compound & case & theory & remark & result \\
\hline
TiN(001)/amorphous HfO2/TiN(001) with an excess of 5.2 O atoms nm⁻² & Ti atom (bonded to 5 N at 1.96 to 2.13 Å and 1 O at 2.24 Å; bonded to the added O; 2.0 Å into the electrode from the electrode's outer plane) at O on N's site (4.3 Å into the electrode from the electrode's outer plane) in a stack & LAK ΔSCF on r²SCAN geometries & atoms' shifts narrowly missed their lab check; one small model of the interface; the stack has a lower, rebuilt form & core-level Ti 2p binding-energy shift (relative to the same atom without the defect) 0.16 eV \\
rutile TiO2 & point defect V(O), charge +2, atom: Ti with 5 O at 1.78 to 1.93 Å, 2.3 Å from the defect & PBEsol ΔSCF on r²SCAN geometries & such values missed their lab check, which had only other elements & core-level Ti 2p binding-energy shift (relative to the perfect crystal) -0.28 eV \\